formula & space group & case & functional & result \\
\hline
trigonal ordered W$_{0.5}$Mo$_{0.5}$SSe & P3m1 & (0001) biaxial strain, ε$_∥$ = +2%, ε$_⊥$ = 0 & GFN1-xTB (tight binding) & energy relative to the unstrained cell 8.648 meV/atom; mean in-plane stress, positive in tension 3.660 GPa \\
2H-germanium & - & (0001) biaxial strain, ε = +2.4% & GFN1-xTB (tight binding) & lowest optical phonon at the zone centre (negative if imaginary) 50.36 cm⁻¹ \\
hexagonal ScZn$_2$Se$_3$F & P$\bar{6}$m2 & under an applied pressure of 2 GPa & r²SCAN & lattice constant a 3.742 Å; lattice constant c 9.948 Å; density 5.942 g/cm³; mean distance to the nearest neighbour 2.490 Å; shortest distance from Se to its first shell of neighbours 2.615 Å; longest distance from Se to its first shell of neighbours 2.923 Å \\
cubic SnNF & F$\bar{4}$3m & - & r²SCAN & volume 11.7 Å³ per atom \\